gas-phase reaction Ir(EtCp)(cod) → IrH(cod) + cyclo[C(CHCH3)CHCHCHCH], cod: 1,5-cyclooctadiene
functional: transition-state theory on PBE0-D3(BJ) with Lindemann falloff
remark: the same calculation in ωB97M-V missed its lab check on main-group rates; the saddle lies below the separated products
log10 k (s⁻¹) at 300 °C in 100 Pa N$_{2}$: -14.8

3R-MoS$_{2}$ (R3m), hydrogen at an interstitial site
functional: r2SCAN+rVV10 with HSE06 band edges
remark: a lower state may be missing; not checked against measurements
most positive thermodynamically stable charge state: 1 e
lowest stable charge state: -1 e

Mn solute at the Σ3 (112)[1$\bar{1}$0] STGB in fcc Cu, substituting on the most open Cu site, one solute atom per 0.63 nm²
functional: r2SCAN
remark: this method missed its lab check
energy change on moving the solute from a substitutional site in bulk Cu to the segregation site: -0.15 eV

Ge, phosphorus at a substitutional site complexed with oxygen at an interstitial site, at the measured lattice, charge +1
functional: r2SCAN
remark: such values missed their lab check; one k-point can split like atoms by about 0.3 eV
Ge 2p BE(defective) − BE(pristine), initial state only, single atom, higher-valued of 2 kinds of site at 4.4 Å from the defect centre: 0.20 eV
Ge 2p E$_{B}$(defective) − E$_{B}$(pristine) in the initial-state picture for an atom 4.5 Å from the defect centre: 0.22 eV

the reaction SiBr3Cl* → SiBr2Cl* + Br* on Si-terminated tetragonal WSi2(112)
functional: optB88-vdW//rev-vdW-DF2
remark: not checked against measurements
reaction energy with each species adsorbed separately: -1.64 eV

wurtzite Al0.75Sc0.25N with Ca on 4.17% of the cation sites and Si on 4.17% of the cation sites, stress-free, one quasi-random Al32Sc12Si2Ca2N48 cell, single domain
functional: PBEsol
remark: the same calculation in r2SCAN+rVV10 missed its lab check
piezoelectric coefficient d$_{33}$: 18.0 pm/V
piezoelectric coefficient d$_{31}$: -6.7 pm/V
piezoelectric coefficient d$_{15}$: -3.4 pm/V
thin-film piezoelectric coefficient d33,f along c, substrate-clamped: 10.37 pm/V

reaction GaBr$_{3}$(CO)(g) → GaBr$_{3}$(g) + CO(g)
functional: B2GP-PLYP-D3(BJ)//ωB97X-D3(BJ)
remark: not checked against measurements
0 K bond dissociation energy: 0.30 eV

amorphous In-Zn oxide (In:Zn = 5:1), O atom (bonded to 3 In; 3.20 Å from the defect) at an O vacancy holding one H (charge +1; as H on metal; the missing O was bonded to 3 In and 1 Zn; nearest metals In at 2.0 Å, Zn at 2.5 Å, In at 2.6 Å, In at 2.8 Å and In at 3.0 Å)
functional: r2SCAN
remark: not checked against measurements; a learned potential made the glass; without the cell's charged background, about 0.2 eV higher per unit of positive charge; with the core hole its sign may differ
initial-state O 1s core-level shift (CLS) from the mean O binding energy in the defect-free film: -0.38 eV
defect-induced initial-state shift in the O 1s binding energy of the same atom: 0.13 eV

hydroxylated monoclinic ZrO$_{2}$($\bar{1}$11) with 4.5 bridging OH nm⁻², reaction Ru(tmm)(CO)3 → Ru(tmm)(CO)2* + CO (Ru(tmm)(CO)3 = tricarbonyl(trimethylenemethane)ruthenium) at a full inhibitor layer of aniline (bound by aniline + OH* → C6H6N* + H2O; 2.3 per nm²), 1.33 nm² cell, gas at 10 Pa
functional: transition-state theory on r2SCAN+rVV10
remark: not checked against measurements; with estimated vibrations
log10(ν / s⁻¹) of the reaction out of the adsorbed state at 250 °C: 12.7
lg(k/s⁻¹) for the reaction starting from the adsorbed state, 250 °C: -8.8

a-In–Ga–Zn–O with cation ratio In:Ga:Zn = 1:3:6, O vacancy holding one H (charge 0; as H on metal; the missing O was bonded to 1 Ga and 3 Zn; nearest metals Zn at 1.8 Å, Ga at 1.9 Å, Zn at 2.2 Å, Zn at 2.7 Å and Zn at 3.5 Å)
functional: HSE06 on r2SCAN geometries
remark: not checked against measurements; a learned potential made the glass; it may ionize in a larger cell; this form is never the stable one in HSE06
rms width of the whole ESR spectrum from In, Ga and H hyperfine coupling: 11.4 mT
standard deviation of the complete electron paramagnetic resonance line shape from hyperfine coupling to all indium, gallium and hydrogen nuclei but the single largest contributor: 3.3 mT
spin participation number divided by the number of atoms in the cell (N ≈ 150): 0.064

bare C54-TiSi2(001), reaction RuO4 → Ru* + O* + O* + O* + O* (in which further bonds part too), 1.57 nm² cell, gas at 10 Pa
functional: transition-state theory on r2SCAN+rVV10
remark: this method missed its lab check on sticking probabilities; a higher saddle may lie on the way; a lower path may exist; other bonds change too; the slab has a lower form
log10 k$_{r}$ (reverse reaction, k$_{r}$ in s⁻¹) at 250 °C: -5.5
log10 of the reactive sticking coefficient at 250 °C: 0.0

bare W(110), F atom (bonded to 3 W of the surface) of reacted HF (split into F (on W) and H (on W)), coverage 0.88 per nm²
functional: PBEsol ΔSCF on r2SCAN+rVV10 geometries
remark: its lab check passed, but had no case like this; other products may be lower
binding energy E$_{b}$ of the fluorine 1s level with respect to the Fermi energy after calibration to one experimental line: 684.92 eV

SiO$_{2}$ film on the Si(111) substrate, Si atom (bonded to 4 Si at 2.31 to 2.54 Å; 2.5 Å from the defect's centre; 1.6 Å into the Si from the interface) at interstitial H (charge -1; 0.6 Å into the amorphous SiO2 from the interface) in a stack
functional: r2SCAN ΔSCF on HSE06 geometries
remark: atoms' shifts narrowly missed their lab check; one small model of the interface; the frozen core made Si's shifts 12% too large in test molecules
Si 2p binding energy shift with respect to the same atom without the defect: -1.23 eV

interstitial H in amorphous InGaZnO4 (cooled at 3 K/ps), mean over sites
functional: r2SCAN
remark: a learned potential made the glass; not checked against measurements
smallest single-jump barrier for the proton to move to another O, charge +1: 0.65 eV

O substituted for one Ta atom 0.9 Å beneath the N-terminated (10$\bar{1}$1) surface of ε-TaN, O relaxes off the site
functional: rev-vdW-DF2
remark: this method missed its lab check on pure metals; a host atom moved far off its site; metastable, as the impurity lies over 1 eV lower away from the site
E$_{f}$(O_Ta) referenced to H$_{2}$O(g) − H$_{2}$(g) and solid Ta: 2.43 eV

O-covered Mo(110) (0.50 ML, threefold sites, 2×1), Cl atom (in Cl4Ta; bonded to Ta, and to 2 Mo of the surface) of reacted TaCl5 (split into Cl4Ta (on Mo and O) and Cl (on Mo)), coverage 0.89 per nm²
functional: r2SCAN ΔSCF on r2SCAN+rVV10 geometries
remark: its lab check passed, but had no case like this; other products may be lower
binding energy E$_{b}$ of the chlorine 2p3/2 level with respect to the Fermi energy after calibration to one experimental line: 198.95 eV

antipolar Hf$_{0.5}$Zr$_{0.5}$O$_{2}$ (orthorhombic, Pbca, No. 61) with site occupancies of 6.25% La (cation) and 3.12% F (anion), stress-free, one quasi-random Hf15Zr15La2O62F2 cell
functional: r2SCAN+rVV10
remark: not checked against measurements
shortest pseudocubic lattice parameter: 5.062 Å
b$_{pc}$ (a$_{pc}$ ≤ b$_{pc}$ ≤ c$_{pc}$): 5.117 Å
longest pseudocubic lattice parameter: 5.264 Å

glassy In$_{2}$O$_{3}$, O atom (bonded to 3 In; 3.03 Å from the defect) at an O vacancy (charge +2; the missing O was bonded to 3 In; nearest metals In at 2.2 Å, In at 2.4 Å, In at 2.6 Å, In at 3.2 Å and In at 3.6 Å)
functional: HSE06 on r2SCAN geometries
remark: such values missed their lab check; a learned potential made the glass
electric quadrupole coupling constant C_Q of the O-17 nucleus: 5.91 MHz

alpha-SnO (P4/nmm), tin monovacancy, charge -2, atom: O with 3 Sn at 2.09 to 2.12 Å, 2.5 Å from the defect
functional: r2SCAN
ground-state q$_{Bader}$(O): -1.28 e
shift in the QTAIM atomic charge of O from its value in the defect-free crystal: 0.04 e

a-In–Ga–Zn–O with cation ratio In:Ga:Zn = 2:2:1, O atom (bonded to 1 In, 1 Ga and 1 Zn; 1.74 Å from the defect) at interstitial H (charge -1; as a hydroxyl; nearest metals Zn at 2.5 Å, Ga at 2.5 Å, In at 2.8 Å, Zn at 2.8 Å and In at 3.0 Å)
functional: LAK on r2SCAN geometries
remark: such values missed their lab check; a learned potential made the glass; metals trap two of the electrons, and in HSE06 such forms are almost never as stable as charge +1
electric quadrupole coupling constant C_Q of the O-17 nucleus: -2.85 MHz

Ge wet-etch step modeled by Ge-Ge cleavage of the GeH(OH)$_{2}$-GeH$_{3}$ cluster with HF in water, 3 further explicit waters, etchant at 1 mol/L, an alternative to the lowest path found, direct path with no adduct
functional: LC-ωPBE-D3(BJ)/SMD//B3LYP-D4
remark: this method missed its lab check; ωB97M-V's barriers for Ge and SiGe are far above those from measured etch rates
free energy of activation ΔG$_{act}$ (25 °C, max. rise from reactants or any prior minimum): 160.8 kJ mol⁻¹

gaseous BCl2(NMe2)⁻, doublet, anion of: dichloro(dimethylamino)borane
functional: ωB97X-D3(BJ)
remark: the ion is at best metastable
zero point energy (ZPE): 2.394 eV

Ir (Fm$\bar{3}$m), under a constant hydrostatic pressure of 8 GPa, in tension along [111], other stresses relaxed, stress and strain counted from the hydrostatic state
functional: r2SCAN
transverse strain ε$_{⊥}$ orthogonal to [1$\bar{1}$0] and the load under an applied tensile strain of 1%: -0.2 %
transverse strain ε$_{⊥}$ orthogonal to [1$\bar{1}$0] and the load under an applied tensile strain of 2.5%: -0.5 %
transverse strain ε$_{⊥}$ orthogonal to [1$\bar{1}$0] and the load under an applied tensile strain of 5%: -0.9 %
transverse strain ε$_{⊥}$ orthogonal to [1$\bar{1}$0] and the load under an applied tensile strain of 7.5%: -1.2 %

a-SiCN:H with 21 at.% H (modeled as Si$_{46}$N$_{32}$C$_{26}$H$_{28}$), reaction Si-C + NH3 → Si-NH2 + H-C of one molecule with one Si-C bond, at one 1.92 Å bond picked for a low transition state, with the attacked Si bonded to 1 H, 1 N and 2 C, and the leaving C to 1 H and 3 Si at angles of 97°, 112° and 133° to the bond, in the product
functional: r2SCAN+rVV10
remark: the glass is a bond-switching model
d(Si–C) between the attacked and leaving atoms: 3.31 Å
Si(attacked)–N(molecule) distance: 1.71 Å
N(molecule)–H(transferred) distance: 2.18 Å
C(leaving)–H(transferred) distance: 1.09 Å

OH-covered 4H-SiC(0001) (one OH on each outermost Si), etch step (*C)3Si(OH) + HBr(g) → (*C)3SiBr + H2O(g) (HBr replacing OH), 0.98 nm² cell
functional: r2SCAN+rVV10
remark: on the hexagonally stacked one of this polytype's two terraces
outward dipole difference per cell, μ$_{final}$ − μ$_{initial}$, between the surfaces after and before the step, with any gaseous product desorbed: -0.10 e Å

the second transition state in the aqueous cleavage of the Si-Si bond of SiF3-Si(SiH3)3 (a cluster model of silicon) by OH⁻, 3 further explicit waters, etchant at 1 mol/L, associative path; at this point: Si-Si breaks
functional: B3LYP-D4/C-PCM
Si–Si(leaving group) distance: 3.135 Å
magnitude of the imaginary frequency ν‡: 77 cm⁻¹

NH$_{2}$/NH-terminated amorphous Si$_{3}$N$_{4}$ (4.3 NH$_{2}$/nm², 4.3 NH/nm²), reaction [C6H5S]* + MoCl5 → Cl* + [C6H5S]MoCl4 at a full inhibitor layer of benzenethiol (bound by PhSH + NH2* → C6H5S* + NH3; 3.4 per nm²), 1.16 nm² cell, gas at 10 Pa
functional: transition-state theory on HSE06-D3(BJ)//r2SCAN+rVV10
remark: not checked against measurements; from a constrained structure, not a true saddle; its edge-sharing tetrahedra may be unusually reactive; one patch of a glass that a learned potential made; the slab has a lower form; with estimated vibrations
log10 of the net rate per site in s⁻¹ at 250 °C, for this reaction in the absence of competing ones: -9.7
log10 of the net rate per site in s⁻¹ at 400 °C, for this reaction in the absence of competing ones: -8.0
log10 of the net rate per site in s⁻¹ at 550 °C, for this reaction in the absence of competing ones: -6.9

CuAu-ordered Ga$_{0.5}$Al$_{0.5}$As, substitutional silicon on the gallium site, an ordered alloy, with the pure elements as reservoirs
functional: HSE06
remark: not checked against measurements
formation energy with the Fermi level at midgap: 1.01 eV
lowest-formation-energy charge state at midgap: 1 e
defect formation energy at the valence band maximum (q = +1): 0.09 eV
defect formation energy at the valence band maximum (q = 0): 1.83 eV

aluminum in place of an tantalum atom in amorphous Ru$_{37}$Ta$_{37}$N$_{26}$, mean over sites
functional: PBEsol on r2SCAN geometries
remark: not checked against measurements; a learned potential made the glass; only 2 sites gave a value
ΔE$_{sub}$, reference: bulk Al, bulk Ta: 0.86 eV

Ru(CO)$_{5}$ adsorbed on Ru(0001) with an H precoverage of 7.5 nm⁻², 1.59 nm² cell
functional: RPBE//rev-vdW-DF2
remark: the same calculation in rev-vdW-DF2 missed its lab check on clean surfaces; a ligand is bound by another atom than usual; it may split as it lands
energy of adsorption (negative = exothermic): -1.60 eV

amorphous indium gallium zinc oxide (In:Ga:Zn = 3:1:1 in atomic ratio) with interstitial fluorine, at a site where it rests at charge -1 as a fluoride ion, with F bonded to In at 2.15 Å, In at 2.27 Å, In at 2.38 Å, Fermi level at the conduction band minimum, against ½F2
functional: r2SCAN
remark: a learned potential made the glass; not checked against measurements; one site in one model; includes a lasting rearrangement of the glass
E$_{form}$, charge state -1: -2.64 eV

wurtzite GaN (P63mc), Hg on Ga's site, in its lowest form at each charge
functional: r2SCAN
remark: not checked against measurements
(+/0) donor level above the valence band: 0.04 eV
pressure coefficient of ε(+1/0) − E$_{V}$: -1 meV/GPa
d[E$_{C}$ − ε(+1/0)]/dP: 36 meV/GPa